Crystal, Space group, System, Method, Remark, Fermi velocity averaged over the Fermi surface [×10⁵ m/s]
Y3Zn11, Immm, "r2SCAN structure, axes a < b < c", r2SCAN+SOC, -, 5.80
B1 yttrium monoselenide, -, at the r2SCAN equilibrium geometry, HSE06, the lattice has imaginary phonons at 295 K in one or more functionals, 10.1
SrAg5, #191, at the r2SCAN equilibrium geometry, HSE06, -, 11.5
ZrCo6Ge6, #191, at the r2SCAN equilibrium geometry, PBEsol, -, 3.52
BaNi2Ge2, #139, at the r2SCAN equilibrium geometry, HSE06, -, 7.48
AlB2-type BaGa2, P6/mmm, r2SCAN structure, PBEsol, -, 4.19
Ta4AlC3, P63/mmc, r2SCAN structure, HSE06, -, 5.04
RuAl6, Cmcm, "r2SCAN structure, axes b < a < c", PBEsol, -, 5.44
W3CoB3, Cmcm, "r2SCAN structure, axes a < b < c", r2SCAN+SOC, -, 2.82
Ni3CdN, Pm-3m, r2SCAN structure, PBEsol, -, 3.20
LuIrSi, #62, "r2SCAN-relaxed structure, b < a < c", r2SCAN, -, 3.92
CaCu2Sn2, #12, "r2SCAN-relaxed structure, b < c < a", HSE06, -, 9.66
BiPtSe, #198, at the r2SCAN equilibrium geometry, r2SCAN+SOC, -, 4.82
B2 LuMg, Pm-3m, r2SCAN structure, r2SCAN+SOC, -, 5.42
3R-tantalum carbosulfide, -, at the r2SCAN equilibrium geometry, HSE06, "without dispersion, so weakly bound layers or chains may lie too far apart", 7.60
h-zirconium ruthenium phosphide, -, at the r2SCAN equilibrium geometry, HSE06, -, 3.27